Simulation summary

crystal, space group, case, method, remark, specific surface energy [J/m²], experimental value
indium(III) antimonide-I, -, "(1 1 0) slab, 11.7 Å film", r²SCAN, -, 0.45, -
Cu₂Al₃, "R-3m, #166", "(10-11) slab, 9.8 Å film", PBE, -, 1.05, -
CaCdPb, "P-62m, #189", "(10-10) slab, 6.7 Å film", PBE, doubtful: it includes the strain energy of another functional's geometry, 0.80, -
barium carbonate (BaCO₃), "Pnma, #62", "(0 0 1) slab, 8.9 Å film", PBE+D3, doubtful: it includes the strain energy of another functional's geometry, 0.67, -
nickel monoaluminide (NiAl), "C2/m, #12", "(1 0 0) slab, 10.7 Å film", PBEsol, -, 2.12, -
HfZr2N3, Immm, "(001) surface, 4.8 Å film", optB86b-vdW, doubtful: it includes the strain energy of another functional's geometry, 3.00, -
NbW, "Cmmm, #65", "(0 1 0) slab, 15.9 Å film", PBE, -, 2.67, -
W₂CoPtP₂, "Pmn2₁, #31", "(1 0 0) slab, 4.0 Å film", MACE-MPA-0 (machine-learned potential), -, 1.68, -
CaCdGeP₂, "P6₃mc, #186", "(11-20) slab, 7.9 Å film", PBE, doubtful: it includes the strain energy of another functional's geometry, 0.66, -
tantalum(V) oxide (Ta₂O₅), "Cmmm, #65", "(0 1 0) slab, 13.0 Å film", PBEsol, -, 0.76, -
CdH2, Fm-3m, "(111) surface, 14.6 Å film", r²SCAN, "doubtful: the cells may differ in a second way, such as a distortion that only some of them made, so their differences needn't come from the stated change", -0.04, -
hexagonal germanium oxide, -, "(0001) slab, 9.6 Å film", MS2, doubtful: it includes the strain energy of another functional's geometry, 0.46, -
B₂NP, "R3m, #160", "(11-20) slab, 8.7 Å film", MACE-MPA-0 (machine-learned potential), -, 0.61, -
chalcopyrite LISe, "I-42d, #122", "(1 1 0) slab, 6.3 Å film", revTPSS, doubtful: it includes the strain energy of another functional's geometry, 0.40, -
Sr₂MgH₆, "P-3m1, #164", "(10-10) slab, 14.1 Å film", PET-OMAD-S (machine-learned potential), -, 0.69, -
S phase (MgCuAl₂), -, "(0 0 1) slab, 3.5 Å film", PET-OMat-S (machine-learned potential), -, 1.44, -
Hf₃Ge₂, "P4/mbm, #127", "(1 0 0) slab, 3.5 Å film", rev-vdW-DF2, doubtful: it includes the strain energy of another functional's geometry, 2.35, -
RuCoSi₂, "P2₁, #4", "(1 0 0) slab, 9.1 Å film", PBEsol, -, 2.69, -
GaAlN₂, "Pmn2₁, #31", "(1 0 0) slab, 7.9 Å film", PBE, -, 1.94, -
CoAgAs₄, "R-3m, #166", "(11-20) slab, 8.4 Å film", MACE-MPA-0 (machine-learned potential), -, 0.36, -
α-quartz silicon dioxide, -, "(0001) slab, 9.1 Å film", PBE+D3, -, 2.54, "SiO2 (quartz, P3121): mean surface energy = 0.78 J/m² (powder)"
CdO, Fm-3m, "(001) surface, 16.3 Å film", revPBE+D3(BJ), doubtful: it includes the strain energy of another functional's geometry, 0.96, "CdO (Fm-3m): mean surface energy = 0.5 J/m² (rough surface enthalpy from heat of dissolution of powder, heat of solution calorimetry)"
Ca2NH, P-3m1, "(10-10) surface, 9.0 Å film", PBEsol, -, 0.85, -
In3As2Sb, I-4m2, "(100) surface, 8.8 Å film", LDA, doubtful: it includes the strain energy of another functional's geometry, 0.57, -